DFT results

crystal & symmetry & functional & mean atomic volume [A^3/atom] \\
\hline
trigonal In$_7$GaTeSe$_7$ & P3m1 & r2SCAN+rVV10 & 29.6 \\
Cd1 Cl6 Pb1 Sn1 & No. 149 & DFT-r2SCAN & 28.5 \\